First-principles data

According to AM05, the (110) surface of B2 RuAl (Pm-3m) (8.4 Å film) has an electronic density of states near the Fermi level (within about 0.2 eV) of 0.842 states/eV per atom.

At the r2SCAN level, the (11-20) surface of CuFeOSe (P3m1) (7.0 Å thin film) (remark: not the ground state; doubtful) shows an electronic density of states near the Fermi level (within about 0.2 eV) of 0.242 states/eV per atom and a spin polarization near the Fermi level of 53.10 %.

At the PBE level, a (100) film of AuAl (thickness ≈ 13 Å, Pb substituted for the outermost Al) (remark: doubtful) shows an electronic density of states near the Fermi level (within about 0.2 eV) of 0.358 states/eV per atom.

At the LDA level, a sheet of TaTe2 (P63mc) (2 layers) shows an electronic density of states near the Fermi level (within about 0.2 eV) of 0.903 states/eV per atom.

According to PW91, a (0001) film of Pb (lead) (thickness ≈ 15 Å, Ge substituted for the outermost Pb) has an electronic density of states near the Fermi level (within about 0.2 eV) of 0.579 states/eV per atom.

According to LDA, a (110) film of IrAl (thickness ≈ 11 Å, Pt substituted for the outermost Al) (remark: doubtful) has an electronic density of states near the Fermi level (within about 0.2 eV) of 0.568 states/eV per atom.

According to LDA, a sheet of TaS2 (tantalum disulfide) (R-3m) (4 layers thick) has an electronic density of states near the Fermi level (within about 0.2 eV) of 0.489 states/eV per atom.

According to PBEsol, the (001) surface of LaNiSi2 (Cmcm) (4.1 Å film) has an electronic density of states near the Fermi level (within about 0.2 eV) of 0.827 states/eV per atom.

According to PBEsol, the (11-20) surface of CuAgInSn (P3m1) (4.3 Å thin film) has an electronic density of states near the Fermi level (within about 0.2 eV) of 0.722 states/eV per atom.

According to PBEsol, the (11-20) surface of AlCu (P-6m2) (4.1 Å thin film) has an electronic density of states near the Fermi level (within about 0.2 eV) of 0.437 states/eV per atom.

At the r²SCAN+rVV10 level, the (110) surface of Hf2Ta3C5 (I4/mmm) (4.5 Å thin film) shows an electronic density of states near the Fermi level (within about 0.2 eV) of 0.339 states/eV per atom.

At the PBE level, MnFe2 (Cmmm) shows an electronic density of states near the Fermi level (within about 0.2 eV) of 1.220 states/eV per atom, a spin polarization near the Fermi level of 52.15 % and a highest spin moment of any atom of 2.218 μB.

According to PBEsol, a (100) film of Fe2Co4Ni (approximately 10 Å thick, indexed in the ordered unit cell, with Ir on the outermost Co sites) has an electronic density of states near the Fermi level (within about 0.2 eV) of 1.117 states/eV per atom, a spin polarization near the Fermi level of -39.92 % and a highest spin moment of any atom of 2.611 μB.

At the PBE level, the (100) surface of VCoNiSi6 (I4mm) (7.2 Å thin film) shows an electronic density of states near the Fermi level (within about 0.2 eV) of 0.474 states/eV per atom.

According to r²SCAN+D3(BJ), the (100) surface of Mg3RuC4 (Immm) (3.4 Å thin film) (remark: doubtful) has an electronic density of states near the Fermi level (within about 0.2 eV) of 0.324 states/eV per atom.

At the PBEsol level, Al3Ni (Pm-3m) shows an electronic density of states near the Fermi level (within about 0.2 eV) of 0.486 states/eV per atom and an average electron speed at the Fermi level of 6.953 10⁵ m/s.